1. Ti2NbCN2 (space group P3m1): PBEsol density of states within about 0.2 eV of the Fermi energy 0.377 states/eV per atom
2. W4S5Se3 (space group Cm), Cm-type order, 55% pairs of dissimilar atoms: PET-OMat-S+D3(BJ) (machine-learned potential) ΔH_f -0.80 eV per atom